formula	space group	case	functional	result
GaAl3O6	R3, rhombohedral	zinc replacing aluminum (site 1 of 3), 1 in 12	LDA	net spin magnetisation per cell 1 μ_B; largest on-site spin moment 0.121 μ_B
SnGeSiN4	P21/m, monoclinic	-	GGA-PBE	unit cell dimension a 8.214 Å; b-axis lattice constant 3.145 Å; unit-cell parameter c 8.309 Å